Simulation summary

At the LAK level, InSc3Ga2N6 in Cm, #8 shows a theoretical band-gap energy of 1.96 eV. According to GGA-PBE, a neutral S vacancy in Li5CuO2S in P4/mmm (36-atom cell) has an average outward movement of the atoms coordinating the defect site of 0.022 Å and a largest host-atom relaxation distance of 0.080 Å. At the GGA-PBE level, a 2D form of GeSb2Se2Te2 shows a cell length a of 4.130 Å and a height difference Δz between the highest and lowest atoms of 10.84 Å. According to PW91, PtIr3Ge2Si2 in Pm has a cell volume per atom of 15.6 A^3/atom.